Calculations on trigonal Ga₃Al₃P₂Sb₄ [P3m1] with DFT (LDA) (remark: doubtful: it includes the strain energy of another functional's geometry) yield a formation energy per atom of -0.18 eV atom⁻¹.
Calculations on Pt2IrSi3 [P4/mmm] with DFT (r2SCAN) yield a formation energy per atom of -0.16 eV atom⁻¹.
Calculations on tetragonal Zr₂VAuN [P4/mmm] with MACE-MPA-0 (machine-learned potential) yield a formation energy per atom of -0.90 eV atom⁻¹.
Calculations on trigonal Mg₃Mn₃Se₄Te₂ [P3m1] with hybrid DFT (HSE06) (remark: not the ground state; doubtful: it includes the strain energy of another functional's geometry) yield a formation energy per atom of -1.09 eV atom⁻¹.
With MS-B86bl, we obtain for rhombohedral Nb₂AlN [R-3m] a formation energy per atom of -0.56 eV atom⁻¹.
Calculations on orthorhombic In₂AlGaNSb₃ [Pmm2] with DFT (PBEsol) yield a formation energy per atom of 0.09 eV atom⁻¹.
With DFT (LDA), we obtain for tetragonal Au₃AsSe₄ [I-42m] a formation energy per atom of 0.26 eV atom⁻¹.
With PBEsol+D3(BJ), we obtain for tetragonal Mg₂ZnCdSe₄ [I-4] (remark: doubtful: it includes the strain energy of another functional's geometry) a formation energy per atom of -0.84 eV atom⁻¹.